Simulation summary

Q: What does DFT (r2SCAN) give for Li2NiGe [F-43m] (element: Li)?
A: The binding energy of the loosest Li atom is 0.97 eV, the voltage for the loosest Li atom is 0.97 V, the volume that the loosest Li atom takes up is 5.1 Å³ and the change of the cell's net moment with one Li atom removed is 0.00 μB.